{"compound": "amorphous InGaZnO4 of low density (5.24 g/cm³)", "system": "O atom (bonded to 1 In and 2 Ga; 3.44 Å from the defect) at an O vacancy (charge 0; the missing O was bonded to 2 Ga and 1 Zn; nearest metals Zn at 1.5 Å, Ga at 1.5 Å, Ga at 2.6 Å, In at 3.3 Å and In at 3.8 Å)", "method": "LAK on r2SCAN geometries", "remark": "such values missed their lab check; a learned potential made the glass; includes a lasting rearrangement of the glass", "quadrupole coupling C_Q of ¹⁷O [MHz]": 2.85}